Computed values

formula, space group, system, theory, result
Ta2W2MoN5, "P3m1, #156", uniaxial strain ∥ [0001]: +1.6%, DFT-r2SCAN, mean atomic volume 10.5 Å³/atom
strontium dioxide, "Cmcm, #63", (001) in-plane biaxial strain of -1%, r2SCAN+D3(BJ), E_strain 1.622 meV atom⁻¹; ⟨σ_∥⟩ (tension positive) -1.563 GPa
K4Se3S, P3m1, -, rev-vdW-DF2, ΔE_f -0.99 eV/atom
Li7TaO6, "R3, #146", (0001) in-plane biaxial strain of +1.2%, DFT (LDA), E_strain 1.465 meV atom⁻¹; ⟨σ_∥⟩ (tension positive) 2.157 GPa